[DFT (r2SCAN)] trigonal TbFe2Al intermetallic in P-3m1: calculated density = 7.33 g/cc, energy relative to the most stable decomposition products = 65 meV per atom, density of states at the Fermi level = 0.60 per eV per atom
[DFT (r2SCAN)] Na3ScBr6 in P-31c: ΔEf = -1.9 eV atom⁻¹
[DFT (r2SCAN)] hexagonal Sc3Ni2Al3 intermetallic in P-62m: magnetic moment = 0.0 μ_B/atom
[hybrid DFT (HSE06)] C4N4S3 in Pbcn: theoretical VBM–CBM gap = 3.6 eV
[PBEsol+DMFT at 600 K with a fixed double counting, paramagnetic] Co2TiGe in Fm-3m: DMFT gap in the paramagnetic phase = 0.0 eV, m*/m_DFT from DMFT = 1.92, linear specific-heat coefficient γ (DMFT, per f.u.) = 25.4 mJ/(mol K²), maximum DMFT instantaneous local moment √⟨m_z²⟩ = 1.57 Bohr magnetons, largest persistent on-site moment along one axis in the paramagnetic DMFT solution = 0.50 Bohr magnetons
[r2SCAN+rVV10] diamond-cubic Ge in Fd-3m: modulus of rigidity = 55.4 GPa, Young's modulus = 133 GPa [observed: shear modulus = 54.6 GPa, Young's modulus = 141 GPa (orientation average)]
[r2SCAN+rVV10] monoclinic NiH6C4O6 in P21/c: calculated density = 2.40 g/cc, energy relative to the most stable decomposition products = 145 meV per atom, crystal binding energy relative to isolated atoms = 4.78 eV atom⁻¹
[AMSET (on r2SCAN's bands)] tetragonal BeCdSn2P4 (beryllium cadmium tin phosphide) in I-4, light: 520, lifetime: 1, gap: G0W0, bands: semilocal: electron mobility μn in the solar cell = 618.4 cm² V⁻¹ s⁻¹, μh in the photovoltaic cell = 296.2 cm² V⁻¹ s⁻¹